Fe4Zn3, (001)-oriented slab, ~10 Å thick ({100} of the parent cubic lattice) | SCAN+rVV10 | near-Fermi-level density of states (DOS, window half-width ≈ 0.2 eV) 0.619 states/eV per atom | spin polarization near the Fermi level -35.87 % | highest spin moment of any atom 2.541 μB
Zr2O in P4_2/mnm, (001) surface plane, 4.9 Å thin film | HSE06 hybrid DFT | near-Fermi-level density of states (DOS, window half-width ≈ 0.2 eV) 0.505 states/eV per atom
HfTiTe4 in P2/m | TASK | near-Fermi-level density of states (DOS, window half-width ≈ 0.2 eV) 0.254 states/eV per atom
Pt2Pd7 in P-31m, (11-20) surface plane, 9.5 Å thin film | HSE06 hybrid DFT | near-Fermi-level density of states (DOS, window half-width ≈ 0.2 eV) 1.065 states/eV per atom
Ti2Bi in I4/mmm | HISS | near-Fermi-level density of states (DOS, window half-width ≈ 0.2 eV) 0.644 states/eV per atom
LaYGa2Al2 in P-3m1 | r2SCAN meta-GGA | near-Fermi-level density of states (DOS, window half-width ≈ 0.2 eV) 0.468 states/eV per atom
GeSiCSn in Pmm2, (010) surface, 16.9 Å film | r2SCAN meta-GGA (remark: doubtful) | near-Fermi-level density of states (DOS, window half-width ≈ 0.2 eV) 0.234 states/eV per atom
Y3Fe4Ga4 in I-43m, (001) surface plane, 7.3 Å thin film | HSE12 | near-Fermi-level density of states (DOS, window half-width ≈ 0.2 eV) 0.358 states/eV per atom | spin polarization near the Fermi level 44.91 % | highest spin moment of any atom 3.014 μB
MgSc2O in R3m, (11-20) surface plane, 8.0 Å thin film | r2SCAN+D3(BJ) | near-Fermi-level density of states (DOS, window half-width ≈ 0.2 eV) 0.863 states/eV per atom
Zr2MoSi6 in C222, (001) surface, 6.7 Å film | DFT-LDA | near-Fermi-level density of states (DOS, window half-width ≈ 0.2 eV) 0.635 states/eV per atom
Ti2NbZn in I4/mmm, (100) surface plane, 5.9 Å thin film | TM | near-Fermi-level density of states (DOS, window half-width ≈ 0.2 eV) 1.329 states/eV per atom
ordered Zr0.5Ti0.5Fe in P4/mmm, (110) surface plane, 8.5 Å thin film | HSE12s | near-Fermi-level density of states (DOS, window half-width ≈ 0.2 eV) 0.717 states/eV per atom
Mg2ZrTi, (110) film, about 8 Å thick | DFT (PBEsol) | near-Fermi-level density of states (DOS, window half-width ≈ 0.2 eV) 1.180 states/eV per atom
FeBi2 in I4/mcm, (101) surface, 10.9 Å film | WC | near-Fermi-level density of states (DOS, window half-width ≈ 0.2 eV) 0.921 states/eV per atom | spin polarization near the Fermi level -41.35 % | highest spin moment of any atom 2.686 μB
Ba2SrGa in P4/mmm, (110) surface, 11.6 Å film | DFT (PBEsol) | near-Fermi-level density of states (DOS, window half-width ≈ 0.2 eV) 1.094 states/eV per atom
tricopper silicide in Pm-3m, (111) surface plane, 10.4 Å thin film | DFT (PBEsol) (remark: doubtful) | near-Fermi-level density of states (DOS, window half-width ≈ 0.2 eV) 0.369 states/eV per atom
BaMgAuAg in R3m | DFT-LDA | near-Fermi-level density of states (DOS, window half-width ≈ 0.2 eV) 0.497 states/eV per atom | Fermi-surface average of v_F 6.197 10⁵ m/s
Mg3La3Pd2In in P-62m | r2SCAN meta-GGA | near-Fermi-level density of states (DOS, window half-width ≈ 0.2 eV) 0.585 states/eV per atom
Mg3RhGa2 in Immm, (010) surface plane, 8.8 Å thin film | r2SCAN+SOC | near-Fermi-level density of states (DOS, window half-width ≈ 0.2 eV) 0.427 states/eV per atom
Ir3RhIn4 in I4/mmm | HSE06 hybrid DFT | near-Fermi-level density of states (DOS, window half-width ≈ 0.2 eV) 0.351 states/eV per atom
bcc chromium, (311) surface plane, 6.4 Å thin film | DFT (PBEsol) | near-Fermi-level density of states (DOS, window half-width ≈ 0.2 eV) 1.134 states/eV per atom
MgNi2Cu3 in R-3m, (0001) surface plane, 18.8 Å thin film | HSEsol (remark: doubtful) | near-Fermi-level density of states (DOS, window half-width ≈ 0.2 eV) 0.453 states/eV per atom
ordered W0.75Mo0.25C in Imm2, (100) surface plane, 7.2 Å thin film | MVS (remark: doubtful) | near-Fermi-level density of states (DOS, window half-width ≈ 0.2 eV) 0.336 states/eV per atom
CoFe, (110)-oriented slab, around 8 angstroms thick, outermost iron swapped out for platinum | DFT (PBEsol) | near-Fermi-level density of states (DOS, window half-width ≈ 0.2 eV) 1.112 states/eV per atom | spin polarization near the Fermi level -67.85 % | highest spin moment of any atom 2.716 μB
MnGaAl2 in I4/mmm, (100) surface plane, 3.7 Å thin film | DFT (PBEsol) | near-Fermi-level density of states (DOS, window half-width ≈ 0.2 eV) 0.730 states/eV per atom | spin polarization near the Fermi level -46.52 % | highest spin moment of any atom 1.010 μB
TiCoNi4Al4 in Cm, (010) surface, 8.1 Å film | vdW-DF2 | near-Fermi-level density of states (DOS, window half-width ≈ 0.2 eV) 0.627 states/eV per atom
tungsten diarsenide in Cmc2_1 | MS-B86bl | near-Fermi-level density of states (DOS, window half-width ≈ 0.2 eV) 0.203 states/eV per atom
Mg3Au2In in P4/mmm, (101) surface plane, 12.5 Å thin film | DFT-LDA | near-Fermi-level density of states (DOS, window half-width ≈ 0.2 eV) 0.356 states/eV per atom
RuZn2Si in P6_3/mmc, (10-10) surface plane, 10.3 Å thin film | r2SCAN+SOC (remark: doubtful) | near-Fermi-level density of states (DOS, window half-width ≈ 0.2 eV) 0.410 states/eV per atom
L10 CoNi in P4/mmm, (110) surface plane, 6.9 Å thin film | WC | near-Fermi-level density of states (DOS, window half-width ≈ 0.2 eV) 1.292 states/eV per atom | spin polarization near the Fermi level -76.05 % | highest spin moment of any atom 1.873 μB
In2Sn7 in P-31m, (10-10) surface plane, 19.7 Å thin film | HSEsol (remark: doubtful) | near-Fermi-level density of states (DOS, window half-width ≈ 0.2 eV) 0.471 states/eV per atom
Ba2MgAu, (110)-oriented slab, ~8 Å thick, indexed on the ordered crystal's axes, outermost Au replaced by Ni | DFT (PBEsol) | near-Fermi-level density of states (DOS, window half-width ≈ 0.2 eV) 1.078 states/eV per atom